{"compound": "orthorhombic SrO2", "space_group": "Cmcm", "system": "Sc incorporated on the Sr sublattice, 1 of 16 replaced", "method": "GGA-PBEsol", "substitution energy E_sub [eV]": -1.06}
{"compound": "ZrTiMoCu", "space_group": "F-43m", "system": "Mn substituting for Ti, 1 in 8", "method": "r²SCAN", "remark": "doubtful", "substitution energy E_sub [eV]": 0.68}
{"compound": "rhombohedral Sc4PdNi2Cu", "space_group": "R-3m", "system": "Zn incorporated on the Pd sublattice, 1 of 4 replaced", "method": "HSE", "remark": "doubtful: it includes the strain energy of another functional's geometry", "substitution energy E_sub [eV]": 1.45}
{"compound": "rhombohedral In3Bi3S8", "space_group": "R-3m", "system": "Zn incorporated on the In sublattice (6-fold site), 1 of 6 replaced", "method": "PET-OMAD-S (machine-learned potential)", "substitution energy E_sub [eV]": -0.02}
{"compound": "hexagonal Hf4ZnN3", "space_group": "P63/mmc", "system": "Cd incorporated on the Zn sublattice, 1 of 6 replaced", "method": "GGA-PBEsol", "substitution energy E_sub [eV]": 0.18}
{"compound": "tetragonal AlP", "space_group": "P42/mnm", "system": "Se incorporated on the P sublattice, 1 of 32 replaced", "method": "WC", "remark": "doubtful: it includes the strain energy of another functional's geometry", "substitution energy E_sub [eV]": 0.53}
{"compound": "Zr2PdNi3Al2", "space_group": "P3m1", "system": "Ga substituting for Al (next to 3 Ni and 3 Pd), 1 in 8", "method": "r²SCAN+SOC", "remark": "doubtful: it includes the strain energy of another functional's geometry", "substitution energy E_sub [eV]": 0.19}
{"compound": "SrCaAl4O8", "space_group": "Imm2", "system": "F substituting for O (site 1 of 3), 1 in 24", "method": "GGA-PBEsol", "substitution energy E_sub [eV]": 2.16}
{"compound": "Cu3VS3Te", "space_group": "R3m", "system": "As substituting for Te, 1 in 4", "method": "GGA-PBEsol", "substitution energy E_sub [eV]": 1.02}
{"compound": "ordered W0.5Mo0.5S2", "system": "vanadium incorporated on the Mo sublattice in a sheet, 1 of 6 replaced", "method": "r²SCAN+rVV10", "substitution energy E_sub [eV]": 0.24}
{"compound": "fluorite-type PtAl2", "space_group": "Fm-3m", "system": "Fe incorporated on the Pt sublattice, 1 of 16 replaced", "method": "r²SCAN", "substitution energy E_sub [eV]": 3.21}
{"compound": "reidite (ZrSiO4)", "space_group": "I41/a", "system": "Ru incorporated on the Zr sublattice, 1 of 4 replaced", "method": "r²SCAN+rVV10", "substitution energy E_sub [eV]": 10.59}
{"compound": "hexagonal CaSb", "space_group": "P-62m", "system": "Cd incorporated on the Sb sublattice (site 2 of 2), 1 of 18 replaced", "method": "GGA-PBEsol", "remark": "doubtful", "substitution energy E_sub [eV]": 0.90}
{"compound": "MgAl2O4", "space_group": "Cmcm", "system": "Sb substituting for Al, 1 in 12", "method": "r²SCAN", "substitution energy E_sub [eV]": 8.55}
{"compound": "hexagonal Ti4AuInC2", "space_group": "P-6m2", "system": "Pb incorporated on the In sublattice, 1 of 4 replaced", "method": "HSE", "substitution energy E_sub [eV]": 0.31}
{"compound": "cubic V6RhSi", "space_group": "Pm-3", "system": "Ga incorporated on the Si sublattice, 1 of 4 replaced", "method": "r²SCAN+SOC", "substitution energy E_sub [eV]": 0.80}
{"compound": "monoclinic ordered PtSSe0.25Te0.75", "space_group": "Cm", "system": "As incorporated on the S sublattice (site 1 of 3), 1 of 12 replaced", "method": "PET-OMat-S+D3(BJ) (machine-learned potential)", "substitution energy E_sub [eV]": 0.13}
{"compound": "AlB2-type ScB2", "system": "Zn incorporated on the Sc sublattice, 1 of 8 replaced", "method": "AM05", "remark": "doubtful: it includes the strain energy of another functional's geometry", "substitution energy E_sub [eV]": 3.29}
{"compound": "cubic UNi4In", "space_group": "F-43m", "system": "Ge incorporated on the In sublattice, 1 of 4 replaced", "method": "r²SCAN", "remark": "doubtful: it includes the strain energy of another functional's geometry", "substitution energy E_sub [eV]": -0.56}
{"compound": "beta-PbO2", "space_group": "P42/mnm", "system": "Sr incorporated on the Pb sublattice, 1 of 8 replaced", "method": "rSCAN", "remark": "doubtful: it includes the strain energy of another functional's geometry", "substitution energy E_sub [eV]": 0.06}
{"compound": "tetragonal Mg2HfPd9", "space_group": "P4/mmm", "system": "Zn incorporated on the Mg sublattice, 1 of 4 replaced", "method": "r²SCAN+SOC", "substitution energy E_sub [eV]": 0.58}
{"compound": "monoclinic SrWO4", "space_group": "C2/c", "system": "Ag incorporated on the Sr sublattice, 1 of 4 replaced", "method": "r²SCAN", "substitution energy E_sub [eV]": 8.89}
{"compound": "tetragonal Nb5Te4", "space_group": "I4/m", "system": "Ir incorporated on the Nb sublattice (7-fold site), 1 of 15 replaced", "method": "r²SCAN", "substitution energy E_sub [eV]": 0.99}
{"compound": "tetragonal Mg4Co", "space_group": "I4/m", "system": "Li incorporated on the Mg sublattice, 1 of 20 replaced", "method": "SOGGA", "substitution energy E_sub [eV]": 0.27}